[OFR2] Ge2 Pb1 Se2 Te1 (Cm): calculated energy gap = 0.44 eV
[HSEsol+SOC] Ba1 Cu2 Si1 (Pmmn), (100)-oriented surface, 12.5 Å thin film: calculated energy gap = 0.00 eV